crystal & space group & case & theory & remark & result \\
\hline
melilite-type Ba$_{2}$ZnGe$_{2}$OS$_{6}$ & - & - & DFT-r2SCAN & - & strongest infrared line wavenumber 683 cm⁻¹; integrated intensity of the strongest infrared absorption band 1066 km/mol; ΣI_IR 4554 km/mol; maximum polar-mode LO frequency ω$_{LO}$ 700 cm⁻¹ \\
AuF & P2$_{1}$/m, no. 11 & - & r²SCAN+rVV10 & without LO-TO splitting & top zone-centre optical mode 427 cm⁻¹ \\
C40 TaSi2 & P6222 & at 600 K & DFT-r2SCAN & metallic, and in good metals electrons carry most of the heat; by r2SCAN, their part is 25 W/(m K) at 300 K; the lattice part leaves out scattering by electrons, so may be too high & lattice thermal conductivity κ$_{L}$ 8.8 W m⁻¹ K⁻¹; isotopically pure lattice thermal conductivity 8.8 W m⁻¹ K⁻¹; lattice thermal conductivity at a grain size of 100 nm 5.2 W m⁻¹ K⁻¹; lattice thermal diffusivity α$_{L}$ 3.2 mm²/s; C$_{V}$ 2.77 MJ/(m³ K); heat-capacity-weighted anharmonic linewidth-to-frequency ratio in percent 1.2 \\
K2HAsO4·6H2O & Cc & - & DFT-r2SCAN & signs depend on the cell's orientation & piezoelectric polarisation per unit strain, e$_{31}$ -0.01 C m⁻²; piezoelectric polarisation per unit strain, e$_{32}$ 0.10 C m⁻²; piezoelectric polarisation per unit strain, e$_{33}$ -0.05 C m⁻²; piezoelectric polarisation per unit strain, e$_{35}$ 0.12 C m⁻² \\
2H-LaBr$_{2}$ & - & - & r²SCAN+rVV10 & - & vibrational free energy at 50 K 19 meV per atom; vibrational free energy at 100 K 12 meV per atom; vibrational free energy at 200 K -17 meV per atom; vibrational free energy at 298 K -57 meV per atom; vibrational free energy at 600 K -225 meV per atom; vibrational free energy at 1000 K -507 meV per atom \\
InBi & P4/nmm, no. 129 & - & r²SCAN+rVV10 & - & vibrational free energy at 50 K 11 meV per atom; vibrational free energy at 100 K 0.0 meV per atom; vibrational free energy at 200 K -38 meV per atom; vibrational free energy at 298 K -89 meV per atom; vibrational free energy at 600 K -287 meV per atom; vibrational free energy at 1000 K -611 meV per atom \\
InSnF3 & Cm & - & DFT-r2SCAN & - & RI for light linearly polarised in the direction θ = 20° (from z), φ = 0° (from x) 2.007; refractive index n$_{b}$ (E ∥ b) 2.101; RI for light linearly polarised in the direction θ = 70° (from z), φ = 180° (from x) 2.118 \\
L12 NbRu$_{3}$ & Pm-3m, no. 221 & at 300 K & DFT-r2SCAN & metallic, and in good metals electrons carry most of the heat; the lattice part leaves out scattering by electrons, so may be too high & electronic part of the thermal conductivity at room temperature derived from the electrical resistivity via the W–F law 56 W m⁻¹ K⁻¹; lattice thermal conductivity κ$_{L}$ 21 W m⁻¹ K⁻¹; isotopically pure lattice thermal conductivity 26 W m⁻¹ K⁻¹; lattice thermal conductivity at a grain size of 100 nm 15 W m⁻¹ K⁻¹; lattice thermal diffusivity α$_{L}$ 7.7 mm²/s; C$_{V}$ 2.72 MJ/(m³ K); heat-capacity-weighted anharmonic linewidth-to-frequency ratio in percent 0.57 \\